DFT results

Compound  Case  Method  Remark  Initial-state Mg 2p core-level binding-energy shift relative to the perfect crystal, averaged over 6 atoms 2.2 Å from the defect center [eV]
magnesia  vacancy–hydrogen defect pair (Va(O)–Hᵢ), defect charge of +1  DFT-r2SCAN  such values missed their lab check, which had only other elements; the H fills the vacancy; the frozen core may make Mg's shifts 10 to 20% too large  0.64